First-principles data

crystal; case; method; remark; initial-state O 1s core-level shift (CLS) from the mean O binding energy in the defect-free film [eV]; O 1s binding energy shift in the initial-state approximation, relative to the same atom without the defect [eV]
amorphous InGaZnO4 cooled from the melt at 270 K/ps; "O atom (bonded to 1 In, 1 Ga and 1 Zn; 3.19 Å from the defect) at interstitial H (charge +1; as a hydroxyl; nearest metals Zn at 2.6 Å, In at 2.6 Å, In at 2.7 Å, Ga at 3.4 Å and Ga at 3.4 Å)"; r2SCAN; "not checked against measurements; a learned potential made the glass; without the cell's charged background, about 0.2 eV higher per unit of positive charge; with the core hole its sign may differ"; 0.26; -0.01